When Cs2LiRhCl6 (P-3m1) is calculated with r2SCAN, the lattice constant a is 7.219 Å, the lattice constant c is 6.057 Å, the density is 3.574 g/cm³ and the mean distance to the nearest neighbour is 2.630 Å.